Calculated properties

Calculations on the sublimation Al2(NEt2)2H4(s) → Al2(NEt2)2H4(g) (molecular crystal, space group P21/c, 2 formula units per primitive cell) with rev-vdW-DF2 (remark: this method missed its lab check on differences between like compounds; probably too high, as the crystal has no thermal expansion or disorder; a very soft mode may overstate the entropy and pressure) yield an entropy of sublimation at 298 K and 1 bar of 202 J/(mol K).
With rev-vdW-DF2, we obtain for solid Bi(OtBu)3 (molecular crystal, space group P63, 6 formula units per primitive cell) (remark: this method missed its lab check on differences between like compounds; probably too high, as the crystal has no thermal expansion or disorder) an entropy of sublimation at 298 K and 1 bar of 244 J/(mol K).
Calculations on the sublimation Ti2(C6H15NSi)2(NMe2)4(s) → Ti2(C6H15NSi)2(NMe2)4(g) (C6H15NSi has SMILES CC[Si]([N-2])(CC)CC) (molecular crystal, space group P21/c, 2 formula units per primitive cell) with rev-vdW-DF2 (remark: this method missed its lab check on differences between like compounds; probably too high, as the crystal has no thermal expansion or disorder) yield an entropy of sublimation at 298 K and 1 bar of 235 J/(mol K).
With rev-vdW-DF2, we obtain for solid Pb(Me)4 (molecular crystal, space group Pa-3, 8 formula units per primitive cell) (remark: this method missed its lab check on differences between like compounds; probably too high, as the crystal has no thermal expansion or disorder; the crystal has an imaginary mode) an entropy of sublimation at 298 K and 1 bar of 176 J/(mol K).
Calculations on the sublimation Sn(Me)3(OH)(s) → Sn(Me)3(OH)(g) (chain structure, space group P21, an ordered model of a disordered crystal) with rev-vdW-DF2 (remark: this method missed its lab check on differences between like compounds; probably too high, as the crystal has no thermal expansion or disorder) yield an entropy of sublimation at 298 K and 1 bar of 217 J/(mol K).
With rev-vdW-DF2, we obtain for the sublimation 1/2 Ga2(C8H15N2)2(Et)4(s) → GaC12H25N2(g) (C8H15N2 has SMILES CCC(C)N=C1CCC[N-]1) (molecular crystal, space group P21/c, 2 formula units per primitive cell, hypothetical packing copied from the Al analogue) (remark: this method missed its lab check on differences between like compounds; probably too high, as the crystal has no thermal expansion or disorder) an entropy of sublimation at 298 K and 1 bar of 257 J/(mol K).
Calculations on the sublimation of In2I6 (molecular crystal, space group P21/c, 2 formula units per primitive cell, hypothetical packing copied from the Ga analogue) with rev-vdW-DF2 (remark: this method missed its lab check on differences between like compounds; probably too high, as the crystal has no thermal expansion or disorder; the real compound may be bridged, and far less volatile) yield an entropy of sublimation at 298 K and 1 bar of 220 J/(mol K).
With rev-vdW-DF2, we obtain for solid Al2(C12H18N2O2)(Me)4 (C12H18N2O2 has SMILES CC([O-])=CC(C)=NCCN=C(C)C=C(C)[O-]) (molecular crystal, space group P-1, 1 formula unit per primitive cell) (remark: this method missed its lab check on differences between like compounds; probably too high, as the crystal has no thermal expansion or disorder; a very soft mode may overstate the entropy and pressure) an entropy of sublimation at 298 K and 1 bar of 293 J/(mol K).
Calculations on the release of one mole of GaC6H16N gas from 1/2 mol of crystalline Ga2(NiPr2)2H4 (molecular crystal, space group C2/c, 2 formula units per primitive cell, hypothetical packing copied from the Al analogue) with rev-vdW-DF2 (remark: this method missed its lab check on differences between like compounds; probably too high, as the crystal has no thermal expansion or disorder; a very soft mode may overstate the entropy and pressure) yield an entropy of sublimation at 298 K and 1 bar of 219 J/(mol K).
Calculations on solid C8H18Cl4Si2 (SMILES CC(C)(C)[Si](Cl)(Cl)[Si](Cl)(Cl)C(C)(C)C) (molecular crystal, space group P-1, 1 formula unit per primitive cell) with rev-vdW-DF2 (remark: this method missed its lab check on differences between like compounds; probably too high, as the crystal has no thermal expansion or disorder) yield an entropy of sublimation at 298 K and 1 bar of 211 J/(mol K).
With rev-vdW-DF2, we obtain for solid C6H18SSi2 (SMILES C[Si](C)(C)S[Si](C)(C)C) (molecular crystal, space group C2/c, 2 formula units per primitive cell) (remark: this method missed its lab check on differences between like compounds; probably too high, as the crystal has no thermal expansion or disorder) an entropy of sublimation at 298 K and 1 bar of 201 J/(mol K).
With rev-vdW-DF2, we obtain for solid Ga(C7H9N)Cl2H (C7H9N has SMILES Cc1cncc(C)c1) (molecular crystal, space group P21/c, 4 formula units per primitive cell) (remark: this method missed its lab check on differences between like compounds; probably too high, as the crystal has no thermal expansion or disorder) an entropy of sublimation at 298 K and 1 bar of 224 J/(mol K).